Calculated properties

r2SCAN gives a neutral gallium vacancy in cubic Ga16Ru7Sc6 in No. 225 (32f site at (0.12, 0.12, 0.12), Ga-rich conditions) a defect formation enthalpy ΔH_f of 1.51 eV.

r2SCAN predicts that a neutral barium vacancy in orthorhombic Sn2CaBa3 in No. 72 (Wyckoff 4a, (x, y, z) = (0, 0, 0.25), Ba-rich chemical potentials) has a defect formation enthalpy ΔH_f of 1.66 eV.

r2SCAN gives a neutral vanadium vacancy in triclinic copper metavanadate in No. 2 (V-rich regime) a defect formation enthalpy ΔH_f of 11.49 eV.

r2SCAN predicts that a neutral silicon vacancy in T1-pentamolybdenum trisilicide (Wyckoff 4a, (x, y, z) = (0, 0, 0.25), Si-rich chemical potentials) has a defect formation enthalpy ΔH_f of 2.54 eV.

r2SCAN predicts that a neutral strontium vacancy in orthorhombic strontium bismuth tantalate in No. 41 (Sr-rich regime) (remark: Another defect let the crystal relax to a form that is 5 meV per atom lower, so the crystal is unstable at 0 K) has a defect formation enthalpy ΔH_f of 9.88 eV.

r2SCAN gives a neutral phosphorus vacancy in hexagonal PtYP in No. 187 (P-rich regime) a defect formation enthalpy ΔH_f of 3.39 eV.

r2SCAN gives a neutral Nb vacancy in LiNbO2 in P63/mmc (Nb-rich) a defect formation enthalpy ΔH_f of 3.79 eV.

r2SCAN predicts that a neutral B vacancy in Ca2B6O11 in P21/c (site 4e at 0.29 0.06 0.96, B-rich) has a defect formation enthalpy ΔH_f of 9.18 eV.

r2SCAN gives a neutral zinc vacancy in hexagonal GaInZn4O7 in No. 194 (Wyckoff 4e, x = 0, y = 0, z = 0.17, zinc-rich growth conditions) a defect formation enthalpy ΔH_f of 6.39 eV.

r2SCAN+rVV10 gives a neutral manganese vacancy in α-manganese telluride in No. 194 (Mn-rich regime) a defect formation enthalpy ΔH_f of 0.86 eV.

r2SCAN+rVV10 predicts that a neutral nickel vacancy in monoclinic nickel phosphorus trisulfide in No. 12 (Ni-rich regime) has a defect formation enthalpy ΔH_f of 2.59 eV.

r2SCAN gives a neutral zinc vacancy in cubic AlZnScY in No. 216 (Zn-rich regime) a defect formation enthalpy ΔH_f of 1.39 eV.

r2SCAN gives a neutral carbon vacancy in niobium gallium carbide MAX phase in No. 194 (C-rich regime) a defect formation enthalpy ΔH_f of 2.35 eV.

r2SCAN gives a neutral boron vacancy in orthorhombic Mn2WB4 in No. 71 (4i site at (0, 0, 0.43), B-rich conditions) a defect formation enthalpy ΔH_f of -0.10 eV.

r2SCAN+U predicts that a neutral barium vacancy in rhombohedral barium manganate(V) in No. 166 (6c site (0, 0, 0.21), under Ba-rich conditions) has a defect formation enthalpy ΔH_f of 7.95 eV.

r2SCAN gives a neutral oxygen vacancy in alpha-tungsten trioxide in No. 130 (4c site (0.25, 0.25, 0.5), under O-rich conditions) a defect formation enthalpy ΔH_f of 2.50 eV.

r2SCAN predicts that a neutral selenium vacancy in monoclinic Zr4PSe5 in No. 12 (4i site at (0.33, 0, 0.67), Se-rich conditions) has a defect formation enthalpy ΔH_f of 3.10 eV.

r2SCAN predicts that a neutral O vacancy in Sr7Zr(BO3)6 in R-3 (site 18f at 0.05 0.87 0.16, O-rich) has a defect formation enthalpy ΔH_f of 6.44 eV.

r2SCAN gives a neutral Ir vacancy in Y5Ir3 in P63/mcm (Ir-rich) a defect formation enthalpy ΔH_f of 2.13 eV.

r2SCAN+rVV10 predicts that a neutral aluminum vacancy in orthorhombic Al4GaSb5 in No. 44 (4d position, fractional coordinates 0, 0.4, 0.0, Al-rich chemical potential) has a defect formation enthalpy ΔH_f of 2.95 eV.

r2SCAN+U predicts that a neutral yttrium vacancy in triclinic Mo16YO44 in No. 1 (Y-rich regime) (remark: Another defect let the crystal relax to a form that is 6 meV per atom lower, so the crystal is unstable at 0 K, and these numbers are for the undistorted form) has a defect formation enthalpy ΔH_f of 10.66 eV.

r2SCAN gives a neutral Hf vacancy in full-Heusler Ni2HfSn in Fm-3m (Hf-rich) a defect formation enthalpy ΔH_f of 2.24 eV.

r2SCAN gives a neutral hafnium vacancy in hexagonal Ga2CoHf6 in No. 189 (3g site at (0.75, 0, 0.5), under Hf-rich conditions) a defect formation enthalpy ΔH_f of 3.08 eV.

r2SCAN gives a neutral Cd vacancy in stannite Cu2CdSnS4 in I-42m (Cd-rich) a defect formation enthalpy ΔH_f of 1.95 eV.

r2SCAN predicts that a neutral fluorine vacancy in orthorhombic Sc2KF7 in No. 65 (site 8q at 0.19 0.14 0.5, F-rich) has a defect formation enthalpy ΔH_f of 6.38 eV.

r2SCAN gives a neutral scandium vacancy in hexagonal Al3MnSc3Si2 in No. 189 (Sc-rich regime) a defect formation enthalpy ΔH_f of 3.29 eV.

r2SCAN predicts that a neutral silver vacancy in orthorhombic silver metasilicate in No. 19 (Wyckoff 4a, (x, y, z) = (0.02, 0.09, 0.28), Ag-rich chemical potentials) has a defect formation enthalpy ΔH_f of 0.88 eV.

r2SCAN gives a neutral nitrogen vacancy in orthorhombic VTi3N4 in No. 65 (N-rich environment, lattice site 4h, frac. coords 0.25 0 0.5) a defect formation enthalpy ΔH_f of 2.87 eV.

r2SCAN gives a neutral O vacancy in Cu2(PO4)F in C2/c (site 8f at 0.18 0.09 0.4, O-rich) a defect formation enthalpy ΔH_f of 3.95 eV.

r2SCAN gives a neutral O vacancy in NaLa(SO4)2 in P-1 (site 2i at 0.23 0.98 0.87, O-rich) a defect formation enthalpy ΔH_f of 2.87 eV.

r2SCAN gives a neutral oxygen vacancy in 1212-type Cu2YBa2TlO7 (1c site (0.5, 0.5, 0), under O-rich conditions) (remark: Another defect let the crystal relax to a form that is 11 meV per atom lower, so the crystal is unstable at 0 K, and these numbers are for the undistorted form) a defect formation enthalpy ΔH_f of 0.89 eV.

r2SCAN+rVV10 predicts that a neutral tungsten vacancy in hexagonal W2Se3S in No. 187 (Wyckoff 1a, (x, y, z) = (0, 0, 0), W-rich chemical potentials) has a defect formation enthalpy ΔH_f of 5.53 eV.